Computed values

Task: estimate the rev-vdW-DF2 result for H2* → 2 H* on EtCp-precovered Rh(211) (2.2 EtCp/nm²) (1.78 nm² cell) (remark: the layer rearranges into a higher form than its reference, and a lower one may exist; the search may have missed a lower arrangement of the layer).
Answer: dTS(H–H) of the breaking bond 1.18 angstrom, magnitude of the imaginary frequency at the transition state in the rigid-slab approximation 646 cm⁻¹, net adsorbate charge at the transition state from Bader analysis -0.08 e and E_ZPE(TS) − E_ZPE(IS) -0.03 eV

Task: estimate the DFT-r2SCAN result for a regular Si atom (as a self-trapping site) near the interface of SiO2 on Si3N4 (2.4 Å into the amorphous Si3N4 from interface 1, at a site bonded to 4 N) (remark: one site in one model; the glass itself may hold the carrier; the same calculation in HSE06 missed its lab check).
Answer: defect level (0/-1) above EV of a-Si3N4 2.61 eV

Task: estimate the r2SCAN+rVV10 result for the etch step (*N)2(*NH)SiF + H2O(g) → (*N)(*NH)SiF(OH) + *NH (H2O breaking the Si-N back bond (to *N)) on β-Si3N4(0001) at surface densities of 6.0 F nm⁻² and 6.0 NH nm⁻² (1.50 nm² cell) (remark: one edge is a state of the slab's back).
Answer: E_HOMO (slab, before reaction, vs. vacuum) -6.26 eV and lowest unoccupied level of the slab relative to the vacuum level before reaction -1.67 eV

Q: What does transition-state theory on r2SCAN+rVV10 give for the reaction Et* → CH2=CH2* + H* (ligand's decomposition on a metal; following C2H6 → Et* + H) on unpassivated W(110) surface (1.13 nm² cell)?
A: The log10 of the rate coefficient for crossing the barrier, in s⁻¹, at 100 °C is 10.9, the log10 of the rate coefficient for crossing the barrier, in s⁻¹, at 200 °C is 11.3, the log10 of the rate coefficient for crossing the barrier, in s⁻¹, at 300 °C is 11.6 and the log10 of the rate coefficient for crossing the barrier, in s⁻¹, at 400 °C is 11.8.

Q: What does optB88-vdW//rev-vdW-DF2 give for the reaction Ir(cod)(Cp)* → Ir(cyclo[CCH2CH2CHCHCH2CH2CH])(Cp)* + H* on Ir(111) precovered with 5.6 CO per nm² (1.61 nm² cell, cod: 1,5-cyclooctadiene) (remark: the same calculation in rev-vdW-DF2 missed its lab check on clean surfaces' barriers; any barrier to entering the layer is left out)?
A: The transition-state energy referenced to the vapor-phase reactant is -0.45 eV.

Q: What does r2SCAN+rVV10 give for rutile TiO2 with 1 Ti replaced by Sc and 1 interstitial lithium in a supercell of 16 formula units (lowest arrangement found, stress-free, space group P1, the ideal rutile cell's axes a ≤ b) (remark: this method missed its lab check; the rutile cell can't hold a distortion that may lower it; undoped rutile TiO2 comes out much too soft)?
A: The frequency of the soft mode polarized along a is 66 cm⁻¹, the soft TO mode frequency for E ∥ b is 85 cm⁻¹, the soft TO mode frequency for E ∥ c is 67 cm⁻¹, the proportion of the ionic dielectric response along a arising from the soft phonon is 0.18, the ratio of the soft-mode dielectric strength to the ionic permittivity along b is 0.10 and the ratio of the soft-mode dielectric strength to the ionic permittivity along c is 0.11.

Task: estimate the DFT-r2SCAN result for Fe migration by the vacancy mechanism in MoN (space group Pnma) (on Mo's site, paired with a vacancy of Mo, axes b < c < a).
Answer: QTAIM charge of Fe in the ground-state configuration 1.26 e, μ(Fe) in the lowest-energy state 3.31 μ_B, defect relaxation volume in the ground state -6.1 Å3, shortest Fe-N distance in the lowest-energy state 2.07 angstrom and shortest Fe-Mo distance in the lowest-energy state 2.61 angstrom

Task: estimate the ωB97M-V/SMD//B3LYP-D4 result for the third intermediate in the aqueous cleavage of the Si-O bond of SiF3-OSiH3 (a cluster model of SiO2) by water (helped by acetic acid) (3 further explicit waters, etchant at 1 mol/L, associative path; at this point: adduct).
Answer: WBI of the Si–O bond to the leaving group 0.38, q_IAO(central Si) 1.96 e and IAO charge q(O) of the leaving atom -0.84 e